First-principles data

niobium (Nb) (Im-3m, no. 229), V_Nb migration, diffusion of the material's own atoms / DFT-r2SCAN (remark: not checked against measurements) / migration barrier (in all three dimensions) 0.56 eV
Cu vacancy on Al-terminated C2/m CuAl(11-1), outermost atoms shifted to the lowest minimum found at (1×1) periodicity, cell choice β = 125° / RPBE (remark: the same calculation in r2SCAN missed its lab check on pure metals' adatoms; its lowest form is Al vacancy plus Al on Cu's site; a lower path may exist; this form of the face wouldn't be stable in equilibrium) / migration barrier (along [1-10]) 1.20 eV / saddle-point energy relative to the unreconstructed defect (along [1-10]) 0.67 eV / migration barrier (across [1-10]) 1.69 eV / saddle-point energy relative to the unreconstructed defect (across [1-10]) 1.16 eV
copper dialuminide (CuAl2) (I4/mcm, no. 140), tin diffusing by the vacancy mechanism, substitutional on the Al site, paired with V_Al / PBEsol on r2SCAN geometries (remark: not checked against measurements; an upper bound; activation energies built on it missed their lab check) / migration barrier (within the (110) plane) 0.75 eV / upper bound on the migration barrier (in all three dimensions) 1.09 eV / top of the highest hop in which the guest moves (above the lowest guest-vacancy pair) 0.63 eV
titanium disilicide (TiSi2) (Fddd, no. 70), diffusion of interstitial palladium, axes labelled in order of increasing length, a to c / RPBE on r2SCAN geometries (remark: not checked against measurements) / migration barrier (in all three dimensions) 0.88 eV / solution energy at the highest saddle (against bulk Pd) 2.86 eV
rock-salt TiN (Fm-3m), H migration by the interstitial mechanism, path: the lowest for long-range travel / RPBE (remark: not checked against measurements) / migration barrier 0.37 eV
the Ni adatom on Ni/Si-terminated MnP-type NiSi(010), ideal cut / RPBE (remark: the same calculation in r2SCAN missed its lab check on pure metals' adatoms; its lowest form is Si vacancy plus Si on Ni's site plus 2 × Ni adatom; this ideal face wouldn't be stable in equilibrium) / migration barrier (along [100]) 0.73 eV / saddle-point energy relative to the unreconstructed defect (along [100]) 0.62 eV / migration barrier (across [100]) 0.93 eV / saddle-point energy relative to the unreconstructed defect (across [100]) 0.81 eV
diffusion of the Co vacancy in bulk fluorite CoSi2 / RPBE (remark: not checked against measurements) / migration barrier 2.32 eV
single lutetium adatom on the lutetium-terminated (010) face of CrB-structured LuSi, bulk-terminated, minimum-surface-energy termination / RPBE (remark: the same calculation in r2SCAN missed its lab check on pure metals' adatoms; uses lower magnetic states in which it wasn't relaxed; this ideal face wouldn't be stable in equilibrium) / migration barrier (along [001]) 0.48 eV / activation energy of diffusion, formation plus migration (along [001], stoichiometric crystal at 300 °C) 2.66 eV / migration barrier (across [001]) 0.92 eV / activation energy of diffusion, formation plus migration (across [001], stoichiometric crystal at 300 °C) 3.10 eV
rutile GeO2 (P42/mnm), Na migration by the interstitial mechanism, path: the lowest for long-range travel along one line, charge +1 / DFT-PBEsol (remark: not checked against measurements) / migration barrier 0.21 eV / migration volume (positive if pressure raises the barrier) 0.8 Å³ / slope of the migration barrier with tensile biaxial strain in the (001) plane -35 meV/% / slope of the migration barrier with tensile strain under uniaxial stress along [100] -9 meV/%
dititanium nitride (Ti2N) (P42/mnm, no. 136), silver diffusing by the vacancy mechanism, substitutional on the Ti site, paired with V_Ti / HSE06 on r2SCAN geometries (remark: not checked against measurements; a hybrid on so coarse a k-mesh is unreliable in a metal; activation energies built on it missed their lab check) / migration barrier (along [001]) 2.61 eV
nickel monoaluminide (NiAl) (Pm-3m, no. 221), gold diffusing by the vacancy mechanism, substitutional on the Ni site, paired with V_Ni / PBEsol on r2SCAN geometries (remark: not checked against measurements; an upper bound; activation energies built on it missed their lab check) / migration barrier (in all three dimensions) 2.63 eV / top of the highest hop in which the guest moves (above the lowest guest-vacancy pair) 2.19 eV
cubic diamond (carbon), carbon-vacancy-assisted migration of carbon-site tin, path: the lowest for long-range travel, charge -2 / DFT-r2SCAN (remark: depends on the cell's size) / migration barrier 9.91 eV